Simulation summary

α-quartz SiO<sub>2</sub>(0001) surface at a geminal hydroxyl coverage of 9.7 nm⁻², surface O atom (bonded to Si, and to In of the adsorbate; accepting an H bond from O; level with the adsorbate-free surface's top heavy atom) beside the adsorbed product of the step O-H* + InMe3 → O-InMe2* + CH4, at a coverage of 0.70/nm² / PBEsol ΔSCF on r2SCAN+rVV10 geometries (remark: its lab check passed, but had no case like this; the product may have lower forms) / O 1s BE (vs. E<sub>vac</sub> of the adsorbate-free surface, one-point calibration to experiment): 536.38 eV / O 1s core-level shift with respect to the substrate line: -1.60 eV